Crystal, Symmetry, Method, Result
tetragonal BaIn2Al2, P4/nmm, r2SCAN, absorption cross section per unit volume of a small sphere in water from 400 to 700 nm 11 μm²/μm³; absorption cross section per unit volume of a small sphere in water from 700 to 1350 nm 4.6 μm²/μm³
NaAg2Cl4, Imma, r²SCAN+rVV10, ΔH_f -1.05 eV/atom
rhombohedral La8P3S5, R-3m, r²SCAN+rVV10, D(E_F) 0.33 per eV per atom
HfTiZn2In, Amm2, r2SCAN, reflectance (λ = 450 nm) 48 %; reflectance (λ = 550 nm) 52 %; reflectance (λ = 633 nm) 54 %; reflectance (λ = 650 nm) 54 %
KCaPuCl6, P-31c, r²SCAN+rVV10, nearest-neighbour Ca–Cl distance 2.73 Å; nearest-neighbour Pu–Cl distance 2.73 Å; nearest-neighbour K–Cl distance 3.10 Å
monoclinic gallium metaphosphate, Cc, r2SCAN, elastic stiffness C46 -0.2 GPa
rhombohedral CsRb(BF4)2, R-3m, r2SCAN, m_e* 0.58 m₀
monoclinic Ag5Fe2F12, C2/m, r²SCAN+U, avg. spin mag. moment per Fe (own + induced) 5 Bohr magnetons
monoclinic CoInTaSe3, P2_1/m, r2SCAN, ΔH_f -0.58 eV/atom
RhGa2Al, Cmcm, r2SCAN, real part of the dielectric function at 633 nm 11; imaginary part of the dielectric constant at a wavelength of 633 nm 21
tetragonal YInBi2, P4/mmm, r²SCAN+rVV10, ΔH_f -0.49 eV/atom
tetragonal AlVAsO6, P4_2nm, HSE06, largest sphere-integrated V moment magnitude 0.81 Bohr magnetons